Simulation summary

DFT (r2SCAN) predicts that tetragonal Y2RuRh (P4/mmm, tetragonal) has a rhodium electric field gradient (V_zz) of -1.77 ×10²¹ V/m² and an asymmetry parameter of the electric field gradient at Rh of 0.00.

r2SCAN+rVV10 predicts that orthorhombic CsTl2Sn2Cl7 (Imm2, orthorhombic) has a tin electric field gradient (V_zz) of -11.9 ×10²¹ V/m² and an asymmetry parameter of the electric field gradient at Sn of 0.23.

DFT (r2SCAN) predicts that orthorhombic LiRhSnO4 (Imma, orthorhombic) has a lithium electric field gradient (V_zz) of -0.032 ×10²¹ V/m², an asymmetry parameter of the electric field gradient at Li of 0.26, an absolute value of the nuclear quadrupole coupling constant of lithium of 0.031 MHz, a highest Li NQR frequency of 0.016 MHz, a rhodium electric field gradient (V_zz) of -1.33 ×10²¹ V/m² and an asymmetry parameter of the electric field gradient at Rh of 0.53.

DFT (r2SCAN) predicts that orthorhombic Fe2PdPt (Cmmm, orthorhombic) has an iron electric field gradient (V_zz) of 3.43 ×10²¹ V/m², an asymmetry parameter of the electric field gradient at Fe of 0.04, a palladium electric field gradient (V_zz) of 3.65 ×10²¹ V/m², an asymmetry parameter of the electric field gradient at Pd of 0.96, an absolute value of the nuclear quadrupole coupling constant of palladium of 58.2 MHz and a highest Pd NQR frequency of 15.5 MHz.